First-principles data

ScCo4Sn2Ge4(100) (space group I-42m) (9.7 Å film) was studied in DFT-r2SCAN, where its surface formation energy equals 1.49 J m⁻².